{"formula": "Fe on Si's site near the interface of pseudomorphic Si0.75Ge0.25 on Si(001)", "case": "2.1 Å into the Si0.75Ge0.25 from interface 1, at a site bonded to 4 Si", "xc": "DFT-HSE06", "remark": "one site in one model; shallow levels aren't counted", "stable charge with the Fermi level at the VBM of Si0.75Ge0.25 [e]": 0.00, "stable charge with the Fermi level at the CBM of Si0.75Ge0.25 [e]": -2}